{"formula": "LaNiO3", "sg": "R-3c", "case": "Rh substituting for Ni, 12.5% Rh", "xc": "PBEsol+DMFT", "long-time d-shell moment in the paramagnet (maximum over sites) [μB]": 1.572, "highest instantaneous on-site magnetic moment of the d electrons [μB]": 1.724}
{"formula": "Sc2AsSe", "sg": "P63/mmc", "case": "V substituting for Sc, 1 in 16", "xc": "PBEsol+DMFT", "long-time d-shell moment in the paramagnet (maximum over sites) [μB]": 2.771, "highest instantaneous on-site magnetic moment of the d electrons [μB]": 3.035}
{"formula": "triclinic CCrNTi", "sg": "P1̄, No. 2", "case": "neutral Ti monovacancy (next to 2 C and 4 N), 32-atom cell", "xc": "PBEsol+DMFT", "remark": "doubtful: the cells may differ in a second way, such as a distortion that only some of them made, so their differences needn't come from the stated change", "long-time d-shell moment in the paramagnet (maximum over sites) [μB]": 1.610, "highest instantaneous on-site magnetic moment of the d electrons [μB]": 2.379}
{"formula": "tetragonal Nb-Ru compound NbRu", "sg": "P4/mmm, No. 123", "xc": "PBEsol+DMFT", "long-time d-shell moment in the paramagnet (maximum over sites) [μB]": 0.141, "highest instantaneous on-site magnetic moment of the d electrons [μB]": 1.722, "quasiparticle mass enhancement": 1.164}
{"formula": "tetragonal Ta-W-Cr compound Ta₃W₄Cr", "sg": "P4/mmm, No. 123", "xc": "PBEsol+DMFT", "long-time d-shell moment in the paramagnet (maximum over sites) [μB]": 0.062, "highest instantaneous on-site magnetic moment of the d electrons [μB]": 1.858, "quasiparticle mass enhancement": 1.027}
{"formula": "cubic Sc-Co-Pd-Al compound ScCoPdAl(110)", "sg": "F4̄3m, No. 216", "case": "8.7 Å film", "xc": "PBEsol+DMFT", "long-time d-shell moment in the paramagnet (maximum over sites) [μB]": 0.342, "highest instantaneous on-site magnetic moment of the d electrons [μB]": 1.442, "quasiparticle mass enhancement": 1.339}
{"formula": "monoclinic CaMo₂O₆ (calcium molybdenum oxide)", "sg": "C2/m, No. 12", "xc": "PBEsol+DMFT", "long-time d-shell moment in the paramagnet (maximum over sites) [μB]": 0.856, "highest instantaneous on-site magnetic moment of the d electrons [μB]": 1.657}
{"formula": "cubic Fe₂AlSi (iron aluminum silicide)", "sg": "Pm3̄m, No. 221", "case": "neutral Fe-on-Al antisite defect (8-fold site), 32-atom cell", "xc": "PBEsol+DMFT", "long-time d-shell moment in the paramagnet (maximum over sites) [μB]": 2.198, "highest instantaneous on-site magnetic moment of the d electrons [μB]": 2.527}
{"formula": "trigonal TaNb₂VN₄ (tantalum niobium vanadium nitride)", "sg": "P3m1, No. 156", "xc": "PBEsol+DMFT", "long-time d-shell moment in the paramagnet (maximum over sites) [μB]": 0.045, "highest instantaneous on-site magnetic moment of the d electrons [μB]": 1.682, "quasiparticle mass enhancement": 1.120}
{"formula": "tetragonal C₄FeHgN₄S₄", "sg": "I4̄, No. 82", "case": "neutral C-on-N antisite defect, 28-atom cell", "xc": "PBEsol+DMFT", "long-time d-shell moment in the paramagnet (maximum over sites) [μB]": 3.576, "highest instantaneous on-site magnetic moment of the d electrons [μB]": 3.671}
{"formula": "tetragonal Zr₂NiCu₃Si₄ (zirconium nickel copper silicide)", "sg": "P4̄m2, No. 115", "xc": "PBEsol+DMFT", "long-time d-shell moment in the paramagnet (maximum over sites) [μB]": 0.028, "highest instantaneous on-site magnetic moment of the d electrons [μB]": 0.944}
{"formula": "monoclinic CoITe", "sg": "C2/m, No. 12", "case": "sheet, 1 layer", "xc": "PBEsol+DMFT", "long-time d-shell moment in the paramagnet (maximum over sites) [μB]": 0.041, "highest instantaneous on-site magnetic moment of the d electrons [μB]": 1.339}
{"formula": "cubic Mn₂As (manganese arsenide)", "sg": "F4̄3m, No. 216", "case": "(110) slab, 3.9 Å film", "xc": "PBEsol+DMFT", "long-time d-shell moment in the paramagnet (maximum over sites) [μB]": 3.252, "highest instantaneous on-site magnetic moment of the d electrons [μB]": 3.484}
{"formula": "tetragonal ZrTiAs (zirconium titanium arsenide)", "sg": "I4/mmm, No. 139", "xc": "PBEsol+DMFT", "long-time d-shell moment in the paramagnet (maximum over sites) [μB]": 0.201, "highest instantaneous on-site magnetic moment of the d electrons [μB]": 1.644, "quasiparticle mass enhancement": 1.196}
{"formula": "orthorhombic ZrCo₂P₂ (zirconium cobalt phosphide)", "sg": "Fmmm, No. 69", "xc": "PBEsol+DMFT", "long-time d-shell moment in the paramagnet (maximum over sites) [μB]": 0.278, "highest instantaneous on-site magnetic moment of the d electrons [μB]": 1.345, "quasiparticle mass enhancement": 1.465}
{"formula": "tetragonal MnFe₂F₈ (manganese iron fluoride)", "sg": "I4̄2m, No. 121", "xc": "PBEsol+DMFT", "remark": "not the ground state", "long-time d-shell moment in the paramagnet (maximum over sites) [μB]": 4.904, "highest instantaneous on-site magnetic moment of the d electrons [μB]": 4.913}
{"formula": "tetragonal Pd-Ni compound Pd₅Ni", "sg": "P4/mmm, No. 123", "xc": "PBEsol+DMFT", "long-time d-shell moment in the paramagnet (maximum over sites) [μB]": 0.702, "highest instantaneous on-site magnetic moment of the d electrons [μB]": 1.071, "quasiparticle mass enhancement": 1.538}
{"formula": "hexagonal Mn₃Fe₂Ge₃ (manganese iron germanide)", "sg": "P6₃/mcm, No. 193", "case": "Si replacing Ge, 1 in 12", "xc": "PBEsol+DMFT", "long-time d-shell moment in the paramagnet (maximum over sites) [μB]": 2.754, "highest instantaneous on-site magnetic moment of the d electrons [μB]": 3.115}
{"formula": "tetragonal Y-Co-Ni compound Y₃Co₂Ni(110)", "sg": "P4/mmm, No. 123", "case": "7.0 Å film", "xc": "PBEsol+DMFT", "long-time d-shell moment in the paramagnet (maximum over sites) [μB]": 0.680, "highest instantaneous on-site magnetic moment of the d electrons [μB]": 1.542, "quasiparticle mass enhancement": 1.813}
{"formula": "NiWO4", "sg": "P2/c", "case": "As substituting for O (next to 2 Ni and 1 W), 1 in 16", "xc": "PBEsol+DMFT", "remark": "not the ground state", "long-time d-shell moment in the paramagnet (maximum over sites) [μB]": 1.884, "highest instantaneous on-site magnetic moment of the d electrons [μB]": 1.922}
{"formula": "trigonal Ba₃NbFe₂O₉ (barium niobium iron oxide)", "sg": "P3̄m1, No. 164", "xc": "PBEsol+DMFT", "long-time d-shell moment in the paramagnet (maximum over sites) [μB]": 4.276, "highest instantaneous on-site magnetic moment of the d electrons [μB]": 4.367}
{"formula": "monoclinic Cs₂NiP₂S₆", "sg": "P2₁/c, No. 14", "case": "neutral P-on-Ni antisite defect, 44-atom cell", "xc": "PBEsol+DMFT", "long-time d-shell moment in the paramagnet (maximum over sites) [μB]": 1.836, "highest instantaneous on-site magnetic moment of the d electrons [μB]": 1.893}
{"formula": "marcasite-type N₂Ru", "xc": "PBEsol+DMFT", "long-time d-shell moment in the paramagnet (maximum over sites) [μB]": 0.133, "highest instantaneous on-site magnetic moment of the d electrons [μB]": 1.467, "quasiparticle mass enhancement": 1.196}
{"formula": "ZrPtNi4", "sg": "F-43m", "case": "neutral Ni-on-Pt antisite, 24-atom cell", "xc": "PBEsol+DMFT", "long-time d-shell moment in the paramagnet (maximum over sites) [μB]": 0.439, "highest instantaneous on-site magnetic moment of the d electrons [μB]": 1.045}
{"formula": "tetragonal La-Ru-Zn compound La₂RuZn₄(100)", "sg": "P4/nmm, No. 129", "case": "3.5 Å film", "xc": "PBEsol+DMFT", "long-time d-shell moment in the paramagnet (maximum over sites) [μB]": 0.108, "highest instantaneous on-site magnetic moment of the d electrons [μB]": 1.397, "quasiparticle mass enhancement": 1.071}
{"formula": "monoclinic RhBr₃ (rhodium bromide)", "sg": "C2/m, No. 12", "case": "sheet, 1 layer", "xc": "PBEsol+DMFT", "long-time d-shell moment in the paramagnet (maximum over sites) [μB]": 0.031, "highest instantaneous on-site magnetic moment of the d electrons [μB]": 1.130}
{"formula": "TaCo2Al", "sg": "Fm-3m", "case": "Sb substituting for Co, 1 in 16", "xc": "PBEsol+DMFT", "long-time d-shell moment in the paramagnet (maximum over sites) [μB]": 0.577, "highest instantaneous on-site magnetic moment of the d electrons [μB]": 1.475}
{"formula": "rhombohedral Co₃ZnC (cobalt zinc carbide)", "sg": "R3̄m, No. 166", "xc": "PBEsol+DMFT", "long-time d-shell moment in the paramagnet (maximum over sites) [μB]": 0.442, "highest instantaneous on-site magnetic moment of the d electrons [μB]": 1.471}
{"formula": "orthorhombic Ni₂Pt₂Al₃Si₅ (nickel platinum aluminum silicide)", "sg": "Fmm2, No. 42", "xc": "PBEsol+DMFT", "long-time d-shell moment in the paramagnet (maximum over sites) [μB]": 0.024, "highest instantaneous on-site magnetic moment of the d electrons [μB]": 0.957, "quasiparticle mass enhancement": 1.023}
{"formula": "orthorhombic LaCrSe₃ (lanthanum chromium selenide)", "sg": "Pnma, No. 62", "case": "(010) slab, 5.9 Å film", "xc": "PBEsol+DMFT", "long-time d-shell moment in the paramagnet (maximum over sites) [μB]": 3.286, "highest instantaneous on-site magnetic moment of the d electrons [μB]": 3.508}
{"formula": "CoPt8", "sg": "I4/mmm", "case": "(100) surface, 8.2 Å film", "xc": "PBEsol+DMFT", "long-time d-shell moment in the paramagnet (maximum over sites) [μB]": 1.714, "highest instantaneous on-site magnetic moment of the d electrons [μB]": 1.963, "quasiparticle mass enhancement": 1.868}
{"formula": "tetragonal TaNbC₂ (tantalum niobium carbide)", "sg": "I4₁/amd, No. 141", "case": "(101) slab, 4.0 Å film", "xc": "PBEsol+DMFT", "long-time d-shell moment in the paramagnet (maximum over sites) [μB]": 0.082, "highest instantaneous on-site magnetic moment of the d electrons [μB]": 1.659, "quasiparticle mass enhancement": 1.054}